Simulation summary

Compound, Method, Remark, Barrier height ΦBp [eV]
crystalline MoWN2 on amorphous ZrO2, r2SCAN with HSE06 band edges, a learned potential made the glass; doubtful, 4.045
crystalline W3Ir gate electrode on amorphous HfO2, r2SCAN with HSE06 band edges, a learned potential made the glass; doubtful, 3.671